Calculated properties

Q: What does r2SCAN ΔSCF on r2SCAN+rVV10 geometries give for a surface W atom (bonded to 10 W, and to O and Cl of the adsorbate; 0.1 Å above the adsorbate-free surface's top heavy atom) beside the adsorbed product of the step MoO2Cl* → MoO2* + Cl* (earlier: MoO2Cl2 dissociates at its bond to Cl) on clean (110) surface of tungsten (adsorbed at an areal density of 0.88/nm²) (remark: its lab check passed, but had no case like this; the product may have lower forms)?
A: The W 4f7/2 XPS peak position on a Fermi-referenced binding-energy scale calibrated with one measured line is 31.65 eV, the W 4f7/2 core-level shift with respect to the substrate line is 0.26 eV, the W 4f7/2 XPS shift due to initial-state effects, measured from the substrate's own peak is 0.40 eV and the final-state contribution to the W 4f7/2 core-level shift relative to the substrate peak is -0.14 eV.